compound	symmetry	system	method	remark	result
Sr4Ni	Cmcm	no spin	r²SCAN+rVV10	-	volume per atom 43.1 Å³ per atom
orthorhombic Sc<sub>2</sub>Mo<sub>3</sub>O<sub>12</sub>	-	-	r²SCAN	-	O vacancy formation energy E<sub>vac</sub> at the surface 4.51 eV
Ge1 Hg1 Te1	Pnma, orthorhombic	-	HSE06	-	calculated E<sub>gap</sub> 0.00 eV
Cl1 Se15 V16	Fmm2, orthorhombic	-	r²SCAN	-	volume per atom 18.5 Å³ per atom
Ag4 Ga1 In3 O32 Se8	C2/m, monoclinic	(20-1) facet	r²SCAN	-	surface energy γ 0.30 J m-2
Y2Cu2Ge3	Cmcm	(010) surface	RPBE	-	RPBE adsorption energy of O -0.939 eV
Fe17 Ni12	I-43m, cubic	-	r²SCAN	-	formation enthalpy -0.01 eV/atom
Be3 Nb1	R-3m, rhombohedral	(0001) facet	r²SCAN	-	surface energy γ 2.74 J m-2
Cr3 Fe3 Li4 Nb2 O16	Cm, monoclinic	V<sub>Cr</sub><sup>0</sup> defect, Cr-rich chemical potentials	r²SCAN+U	-	formation energy E<sub>f</sub> 6.31 eV
Mg2 N4 Si1 Sn1	I-42m, tetragonal	-	HSE06	-	calculated minimum direct band gap 3.18 eV; calculated fundamental gap including spin–orbit effects 2.67 eV
CsGaSe<sub>2</sub>-mC16	-	-	r²SCAN+rVV10	-	formation enthalpy -1.16 eV/atom
O3 Ru1 Sr1	Pnma, orthorhombic	-	r²SCAN	-	formation enthalpy -2.05 eV/atom
Cl6 Na1 Rb2 Y1	Fm-3m, cubic	-	r²SCAN	-	K<sub>0</sub> 22 GPa
Nb2 Ni1 Si2	Immm, orthorhombic	-	RPBE	−0.78 eV on another face	RPBE adsorption energy of H -0.46 eV
Au7 Pd1	Fm-3m, cubic	-	r²SCAN	-	elastic shear modulus 25 GPa; elastic modulus 72 GPa
Ru1 Sc2	I4/mmm, tetragonal	-	r²SCAN	-	K<sub>0</sub> 87 GPa